First-principles data

formula; symmetry; case; method; result
Y₂Al₃Si₂(0 0 1) slab; C2/m; 6.4 Å thin film; r2SCAN; surface energy 1.2 J/m2
MnFeHfSi₂(1 0 0) slab; I4̄m2; 7.4 Å thin film; LDA; "density of states within about 0.2 eV of the Fermi level 0.962 states/eV per atom; spin polarisation near the Fermi level -3.91 %; largest spin moment on one atom 2.474 μB"